First-principles data

## VFe2Pt2, (001) film, ~8 Å thick ({110} of the parent tetragonal lattice), outermost Pt replaced by Pd
PBEsol results
remark: doubtful
average distance from each atom to its closest neighbor: 2.532 Å
distance between the outermost atomic planes: 7.478 Å
nearest-neighbour distance from a substitution site to the rest of the slab: 2.581 Å

## nickel monosilicide (space group P4/mmm, No. 123), (110)-oriented surface, 9.2 Å thick layer
r²SCAN results
average distance from each atom to its closest neighbor: 2.406 Å
geometric slab thickness excluding atomic radii: 7.444 Å
shortest nearest-neighbor distance: 2.349 Å